{"formula": "non-crystalline In–Ga–Zn oxide with [In]:[Ga]:[Zn] = 2:1:3", "case": "O atom (bonded to 2 Ga and 1 Zn; 3.35 Å from the defect) at an O vacancy (charge 0; the missing O was bonded to 2 In, 1 Ga and 1 Zn; nearest metals In at 1.7 Å, Zn at 1.9 Å, Ga at 2.1 Å, In at 2.7 Å and Zn at 3.7 Å)", "xc": "r2SCAN", "remark": "such values missed their lab check; a learned potential made the glass", "C_Q(¹⁷O) [MHz]": 5.86, "η (EFG)": 0.36}
{"formula": "cubic GaP", "case": "defect pair of a zinc-for-gallium substitution and a nitrogen-for-phosphorus substitution (Zn_Ga–N_P), charge -1, atom: N with 3 Ga at 2.01 Å and 1 Zn at 2.13 Å, part of the defect", "xc": "r2SCAN", "ground-state partial charge on nitrogen from Bader analysis [e]": -1.38}
{"formula": "ZrN", "sg": "Fm-3m", "case": "Be migration by the vacancy mechanism, on N's site, paired with a vacancy of N", "xc": "r2SCAN", "remark": "not checked against measurements", "solute–vacancy binding energy (positive = attractive) [eV]": 0.19}
{"formula": "F-Ge(100) surface (2×1, 1 F on each dimer atom)", "case": "etch step (*Ge)GeF3 + H2O(g) → *GeH + GeF3(OH)(g) (H2O breaking the last Ge-Ge back bond; once the site has reacted with 2 F2), 1.28 nm² cell", "xc": "RPBE//r2SCAN+rVV10", "remark": "not checked against measurements", "E_ads of the reactant (negative if bound) [eV]": -0.38}
{"formula": "perovskite-phase SrZrO3 with Mg occupying 1 of the Sr sites in 8 formula units", "case": "stress-free, space group Pm, pseudocubic axes a ≤ b ≤ c", "xc": "PBEsol", "remark": "not checked against measurements; the cell is polar, so this may be a frozen ferroelectric's response; includes local shifts around the defects", "polarization P from ionic displacements and formal charges [μC/cm²]": 15.9}
{"formula": "Al diffusion along the coincidence interface between Mo (110) and the Ti-terminated (111) face of TiN", "case": "matched at 14:13 surface cells, rotated by 0.8°, TiN strained by 0.2% and -2.7%", "xc": "RPBE", "remark": "the same calculation in r2SCAN missed its lab check; an idealized interface", "energy of substitutional Al above the most favourable Al configuration there [eV]": 0.00, "energy of the Al_Mo–V_Mo pair relative to the most stable Al state there [eV]": 2.39, "relative energy of the Al interstitial or interstitialcy, referenced to the most stable Al state there [eV]": 3.96}
{"formula": "(Zn, Hf) co-doped layered hexagonal GaN with 16.7% Zn and 16.7% Hf on the cation sites, layers held flat", "case": "clamped to the wurtzite phase's (0001) plane at +2% biaxial strain, one quasi-random Ga32Zn8Hf8N48 cell", "xc": "PBEsol", "remark": "not checked against measurements", "a lattice parameter [angstrom]": 3.326, "cell length c [angstrom]": 4.831}
{"formula": "Ir(111), with a quarter layer of O in fcc hollows (2×2)", "case": "band of the bend of CH bonded to two C and Ru (mixed with the C-C stretch of CH bonded to two C and Ru; the 2nd highest in wavenumber of 6 such; one mode per cell) at the reacting site after the step Ru(EtCp)2 → C14H17Ru* + H* (Ru(EtCp)2 dissociates at a C-H bond of an ethyl's CH3), 1.0 nm² cell", "xc": "r2SCAN+rVV10", "remark": "such values missed their lab check in r2SCAN+rVV10; the product may have lower forms", "harmonic normal-mode frequency [cm-1]": 1414}
{"formula": "zinc-blende InP", "sg": "F-43m", "case": "interstitial N", "xc": "r2SCAN+rVV10", "nearest-neighbour N–P distance, charge state +2 [angstrom]": 1.63}
{"formula": "non-crystalline In–Ga–Zn oxide with [In]:[Ga]:[Zn] = 4:1:1", "case": "O atom (bonded to 5 In; 3.30 Å from the defect) at interstitial H (charge +1; as a hydroxyl; nearest metals Ga at 2.6 Å, In at 2.6 Å, In at 2.8 Å, In at 3.0 Å and In at 3.3 Å)", "xc": "LAK on r2SCAN geometries", "remark": "such values missed their lab check; a learned potential made the glass; the structure isn't a minimum in HSE06; includes a lasting rearrangement of the glass", "C_Q(¹⁷O) [MHz]": 1.45}
{"formula": "amorphous InGaZnO4 quenched at 270 K/ps", "case": "O atom (bonded to 2 Ga; to 2 Ga and 1 Zn without the defect; 2.06 Å from the defect) at interstitial H (charge -1; as a hydroxyl; nearest metals Zn at 2.3 Å, Zn at 2.4 Å, In at 3.0 Å, Ga at 3.0 Å and In at 3.0 Å)", "xc": "r2SCAN", "remark": "not checked against measurements; a learned potential made the glass; metals trap two of the electrons, and in HSE06 such forms are almost never as stable as charge +1; without the cell's charged background, about 0.2 eV higher per unit of positive charge; with the core hole its sign may differ", "O 1s BE shift (initial state only) vs. mean O BE of the defect-free film [eV]": -0.58, "defect-induced initial-state shift in the O 1s binding energy of the same atom [eV]": -0.66}
{"formula": "interstitial O at the interfaces of SiO2 with both polar surfaces of 4H-SiC", "case": "4.6 Å into the 4H-SiC from interface 1, the Si face, (0001), of 4H-SiC against SiO2, bonded to 1 C + 1 Si at charge 0, bonded to 3 Si at charge -2", "xc": "TASK", "remark": "one site in one model; shallow levels aren't counted", "thermodynamically stable charge state with EF at the 4H-SiC valence band maximum [e]": 0.00, "stable charge state for EF at the 4H-SiC conduction band minimum [e]": -2}
{"formula": "an O vacancy with added H near the interface of amorphous HfO2 on amorphous SiO2", "case": "2.7 Å into the amorphous HfO2 from interface 1", "xc": "r2SCAN", "remark": "one site in one model; a metastable level in HSE06; the glass itself may hold the carrier; includes a wider rearrangement of the stack; the same calculation in HSE06 missed its lab check", "(0/-1) charge transition level above the VBM of amorphous HfO2 [eV]": 3.57}
{"formula": "BN", "sg": "F-43m", "case": "recoiling B atom, bonded to 4 N, 184-atom cell at 0 K, kicked about 3° off [100], 53° from pointing at a bonded neighbour, on a line that passes 0.2 Å from the B atom 3.6 Å ahead, one trajectory after a recoil of 35.7 eV", "xc": "r2SCAN molecular dynamics", "distance of the primary knock-on atom (PKA) from its initial position at 2.23 fs [angstrom]": 0.55, "distance of the primary knock-on atom (PKA) from its initial position at 3.14 fs [angstrom]": 0.76, "distance of the primary knock-on atom (PKA) from its initial position at 4.56 fs [angstrom]": 1.07, "distance of the primary knock-on atom (PKA) from its initial position at 7.15 fs [angstrom]": 1.61, "distance of the primary knock-on atom (PKA) from its initial position at 10.5 fs [angstrom]": 2.23, "distance of the primary knock-on atom (PKA) from its initial position at 15.46 fs [angstrom]": 2.76}
{"formula": "4H-SiC", "sg": "No. 186", "case": "osmium-for-silicon substitution (Os_Si), 4H polytype, charge +2, spin 1, on the quasi-cubic site of Si, about C3v symmetry", "xc": "r2SCAN on HSE06 geometries", "combined contribution of all carbon atoms to the net spin magnetisation [electrons]": 0.53, "combined contribution of all osmium atoms to the net spin magnetisation [electrons]": 1.10, "combined contribution of all silicon atoms to the net spin magnetisation [electrons]": 0.38}
{"formula": "single Co interstitial in silicon-rich amorphous SiN:H with 13% H content", "case": "charge +1, mean over cells", "xc": "HSE06 on r2SCAN geometries", "remark": "not checked against measurements; the glass is a bond-switching model; an electronic state is unsure", "activation barrier for moving 10 Å from the ground-state site [eV]": 2.11}